Computed values

MnIBr (P21/c); r2SCAN+U+rVV10; hole effective mass along [001]: 1.2 m_0; mh* along b: 1.9 m_0
åkermanite-type CoO7Si2Sr2; r2SCAN+U; ab-plane hole mass: 14 m_0
HgC10N2H8Br2 (Cmmm); r2SCAN+rVV10; hole effective mass along [001]: 0.45 m_0; mh* along b: 18 m_0; hole effective mass along a: 29 m_0
Cl8Fe2Mg (C2/m); r2SCAN+U+rVV10; mh* along b: 2.7 m_0; hole effective mass mh* normal to the (001) plane: 7.1 m_0; hole effective mass along a: 42 m_0
FrLi2P (Pmmn); r2SCAN+rVV10; hole effective mass along a: 0.33 m_0; mh* along b: 0.89 m_0
Al2TiBr8 (C2/c); r2SCAN+U+rVV10; mh* along b: 10 m_0
C6H6Br2Cl2CuN4 (P21/c); r2SCAN+rVV10; hole effective mass along a: 1.1 m_0
C4H14Cl4N2Sn (P21/c); r2SCAN+rVV10; mh* along b: 31 m_0
RbKPb2Cl6 (Amm2); r2SCAN+rVV10; hole effective mass along a: 0.33 m_0; hole effective mass along [001]: 0.45 m_0; mh* along b: 0.46 m_0
Br6NaReTl (P-31c); r2SCAN+rVV10; ab-plane hole mass: 3.2 m_0; hole effective mass along [001]: 2.0 m_0
Cu3MnS2Se2 (Cmm2); r2SCAN meta-GGA; hole effective mass along [001]: 0.52 m_0; mh* along b: 1.0 m_0; hole effective mass along a: 1.1 m_0
I6NbTi (C2/m); r2SCAN+U+rVV10; hole effective mass along [001]: 0.34 m_0; hole effective mass along a: 3.7 m_0; mh* along b: 7.5 m_0
AgF5Tc (C2/c); r2SCAN meta-GGA; hole eff. mass (4° from bc-plane normal): 2.7 m_0; mh* along b: 9.5 m_0; valence-band hole effective mass at an angle of 4° to c: 26 m_0
NaTlSe (Pnma); r2SCAN+rVV10; mh* along b: 0.38 m_0; hole effective mass along [001]: 0.88 m_0; hole effective mass along a: 0.94 m_0
Tl2MoCl6 (I4/mmm); r2SCAN+U+rVV10; ab-plane hole mass: 1.5 m_0; hole effective mass along [001]: 7.1 m_0
KLaSe2 (R-3m); r2SCAN+rVV10; ab-plane hole mass: 0.95 m_0; hole effective mass along [001]: 3.0 m_0
Co2MnO6 (P-1); r2SCAN+U+rVV10; effective hole mass 5° away from the [011] direction: 1.5 m_0; effective hole mass 11° away from the [1−11] direction: 2.1 m_0; hole eff. mass (28° from bc-plane normal): 3.3 m_0
Al2SbTe4 (P4/nnc); r2SCAN+rVV10; ab-plane hole mass: 0.54 m_0; hole effective mass along [001]: 1.9 m_0
CsO12P4Tb (P21); r2SCAN meta-GGA; mh* along b: 6.2 m_0; effective hole mass along a direction 4° from the a axis: 18 m_0
Cl6ErPbTl (P-31c); r2SCAN+rVV10; ab-plane hole mass: 1.1 m_0; hole effective mass along [001]: 2.5 m_0
GeK2O4Sr (I-4); r2SCAN meta-GGA; ab-plane hole mass: 7.6 m_0; hole effective mass along [001]: 26 m_0
Li10Mg4O9 (P42/nmc); r2SCAN meta-GGA; ab-plane hole mass: 7.6 m_0; hole effective mass along [001]: 6.0 m_0
Cd5O6Zn (C2/m); r2SCAN meta-GGA; effective hole mass along a direction 29° from the a axis: 0.83 m_0; effective mass of holes at 29° to the ab-plane normal: 1.2 m_0; mh* along b: 1.7 m_0
Cl6CrLi3 (R-3); r2SCAN+U; ab-plane hole mass: 6.9 m_0; hole effective mass along [001]: 9.9 m_0
C6H14Cl2Na2O9S2 (C2/c); r2SCAN+rVV10; valence-band hole effective mass at an angle of 3° to c: 20 m_0
Br4CuKTl (P21/m); r2SCAN+rVV10; effective hole mass along a direction 3° from the a axis: 2.5 m_0; effective mass of holes at 3° to the ab-plane normal: 2.8 m_0; mh* along b: 7.5 m_0
C5H6O7U (P21); r2SCAN+rVV10; mh* along b: 10 m_0; effective hole mass 16° away from the [101] direction: 14 m_0; mh* along [10−1]: 32 m_0
AsLi2OY (P4/mmm); r2SCAN meta-GGA; ab-plane hole mass: 0.11 m_0; hole effective mass along [001]: 25 m_0
K2InTiCl6 (P-1); r2SCAN+U+rVV10; effective hole mass 7° away from the [1−1−1] direction: 2.7 m_0; effective hole mass 6° away from the [1−11] direction: 3.1 m_0
BiNaO8S2 (P21/m); r2SCAN meta-GGA; mh* along b: 1.4 m_0; effective hole mass along a direction 3° from the a axis: 5.4 m_0; effective mass of holes at 3° to the ab-plane normal: 24 m_0
C9H14Br2N4 (P21/m); r2SCAN+rVV10; hole effective mass along a: 1.4 m_0
F8Na3W (C2/c); r2SCAN+U; effective hole mass 2° away from the [101] direction: 6.4 m_0; mh* along b: 19 m_0